Simulation summary

MoSSe (P-3m1, no. 164), atomically thin sheet, 2 ML by PET-OMAD-S+D3(BJ) (machine-learned potential) -> cleavage energy Ecl 0.89 J/m2